1. Hf5CN4 in I4/m: PBE near-Fermi-level density of states (DOS, window half-width ≈ 0.4 eV) 0.279 states/eV per atom
2. BaAgAs in P63/mmc, (11-20)-oriented surface, 4.6 Å film: WC surface energy σ 0.86 J m⁻²